We ran ωB97M-V/SMD//B3LYP-D4 with no outer waters on [Si(C7H5O3)(OH)3](aq) (tetrahedral, singlet, ligand bound by 1 carboxyl O, protonated at phenolic O; ligand, in any protonation state: salicylate) and found that its Si–O(carboxyl) Wiberg bond index is 0.59, its minimum silicon–hydroxide Wiberg bond index is 0.77 and its Si–OH Wiberg bond order (highest value) is 0.78.